Simulation summary

| Compound | System | Theory | Remark | Result |
|---|---|---|---|---|
| amorphous SiO2 with 4.1 OH/nm² | reaction O-H* + O-VOCl2* → (O)2VOCl* + HCl (later ligand exchange; following O-H* + VOCl3 → O-VOCl2* + HCl; the grafted V is bonded to one O of the surface), 1.45 nm² cell | r2SCAN+rVV10 | one patch of a glass that a learned potential made | transition-state interatomic distance of the H–Cl bond made in the reaction 1.56 angstrom; transition-state interatomic distance of the V–O bond made in the reaction 1.91 angstrom; TS bond length of the O–H bond that is cleaved 1.19 angstrom; TS bond length of the V–Cl bond that is cleaved 2.54 angstrom; lower bound on the imaginary frequency of the transition state 331 cm-1 |
| otherwise clean InP(110) surface | reaction H2(g) + Cl* → H* + HCl(g) (exchange with a surface group; the molecule's H atom bonds to the surface group's Cl atom, and the rest of the molecule stays on the surface) at a surface In atom, a neighbouring P bears H, 1.47 nm² cell | r2SCAN+rVV10 | the saddle covers only part of the step | transition-state interatomic distance of the H–Cl bond made in the reaction 2.95 angstrom; R(H-H) in the transition-state geometry, bond broken 0.74 angstrom; TS bond length of the In–Cl bond that is cleaved 2.68 angstrom; lower bound on the imaginary frequency of the transition state 43 cm-1 |